DFT results

Nb at the coincidence interface of Mo(110) with Si-terminated 3C-SiC(111), most stable site, one solute atom per 0.84 nm², matched at 6:5 surface cells, rotated by 19.5°, SiC strained by 2.3% and 0.2% by r2SCAN (remark: an idealized interface, with no sites tried inside the SiC) => shortest Nb-C distance from the solute 2.53 Å, shortest Nb-Si distance from the solute 2.61 Å, shortest Nb-Mo distance from the solute 2.65 Å, Bader charge on the Nb solute atom 0.84 e, site volume of the Nb solute from Voronoi tessellation 17.2 Å³